thermal ALD of Cu on Cu(111) from [Cu(Me-amd)]2, then O3, doses: 10 Pa for 2 s then 100 Pa for 10 s, with 5 s purges, Me-amd: N,N'-dimethylacetamidinate
functional: a mean-field microkinetic model on optB88-vdW//rev-vdW-DF2 (worse than guessing on published processes)
remark: this model missed its lab check; the growth of metal is probably false, as such processes give oxides; the precursor already loosens a ligand as it lands; the model has no sink for the precursor's carbon, so any that stays limits growth; saturation is unsure, as dense layers rebuild the surface; self-limited growth, with solid Cu2O favoured
net Cu deposition per ALD cycle at 100 °C: 3.6 atoms/nm²